First-principles data

mBJ run on CsSb2Se4 (P-1), neutral Sb vacancy (5-fold site), 28-atom cell finished: calculated largest spacing between adjacent energy levels near the Fermi level = 1.079 eV, calculated E_gap (HOMO-LUMO) = 0.000 eV
GGA-PBE run on calcite-type gallium borate finished: calculated largest spacing between adjacent energy levels near the Fermi level = 4.158 eV, calculated E_gap (HOMO-LUMO) = 4.158 eV